Task: estimate the DFT (r2SCAN) result for a (201) slab of B27-titanium monoboride.
Answer: specific surface energy 3.3 J m⁻²

Q: What does DFT (r2SCAN) give for the (10-1) surface of Mg2Si5N8 in Cc (remark: may be polar)?
A: The specific surface energy is 2.4 J m⁻².